| Crystal | Space group | Functional | Result |
|---|---|---|---|
| YZnGe | P6̄m2 | DFT (r2SCAN) | field gradient Vzz (Ge) -1.57 ×10²¹ V/m²; field gradient's asymmetry (Ge) 0.00; quadrupole coupling size (Ge) 7.45 MHz; highest NQR line (Ge) 1.24 MHz |
| Ca₂RhGe₂ | P4/mbm | DFT (r2SCAN) | volume 20.6 Å³/atom |
| Zn2FeNpO6 | P-1 | r2SCAN+U | volume 11.9 Å³/atom |
| Sr₁₁P₁₀ | Immm | r2SCAN+rVV10 | hole mass (along c) 0.20 m_e; hole mass (along a) 0.56 m_e; hole mass (along b) 0.71 m_e |